tetragonal Ga<sub>2</sub>GeNi<sub>12</sub>Ta in I4/mmm / GGA-PBEsol / calculated band gap E<sub>g</sub>: 0.0 eV
tetragonal AsCdGdO in P4/nmm / HSE / calculated band gap E<sub>g</sub>: 1.7 eV
GeGa4STe6 in P-3m1, on the lattice of GeIn4STe6 / optB88-vdW / calculated band gap E<sub>g</sub>: 0.0 eV
tetragonal Co<sub>2</sub>Ge<sub>3</sub>Ni in P4/mmm / PBEsol+SOC / calculated band gap E<sub>g</sub>: 0.0 eV
Ge3Bi2Se6 in R3m, at 2 GPa / rev-vdW-DF2 / calculated band gap E<sub>g</sub>: 0.0 eV
monoclinic Ga<sub>2</sub>In<sub>2</sub>STe<sub>5</sub> in Cm / r²SCAN / calculated band gap E<sub>g</sub>: 0.2 eV
GaBN2 in P-6m2, at 2 GPa / DSH / calculated band gap E<sub>g</sub>: 3.4 eV
rhombohedral CaO<sub>8</sub>Pd<sub>4</sub> in R-3m / HISS+SOC (remark: doubtful) / calculated band gap E<sub>g</sub>: 1.2 eV
orthorhombic As<sub>4</sub>Bi<sub>5</sub>S in Immm / GGA-PBEsol / calculated band gap E<sub>g</sub>: 0.0 eV
monoclinic CdMg<sub>3</sub>Se<sub>3</sub>Te<sub>3</sub>Zn<sub>2</sub> in Cm / HSE / calculated band gap E<sub>g</sub>: 2.3 eV
orthorhombic Fe<sub>3</sub>B (triiron boride) in Pnma, ε<sub>biax</sub> = +2% in the (010) plane / r²SCAN / calculated band gap E<sub>g</sub>: 0.0 eV
monoclinic Cr<sub>3</sub>Rh<sub>7</sub> in C2/m, using the Cr<sub>3</sub>Pt<sub>7</sub> cell parameters / r²SCAN (remark: doubtful) / calculated band gap E<sub>g</sub>: 0.0 eV